Computed values

Tl3TaTe4 in Pnma
functional: r2SCAN+rVV10
density: 7.33 g/cm³
energy above competing phases: 40 meV/atom
cohesive energy: 3.50 eV/atom

orthorhombic Zr₂ON₂ in Fddd, #70, no spin
functional: r²SCAN
density: 5.36 g/cm³
cohesive energy: 6.97 eV/atom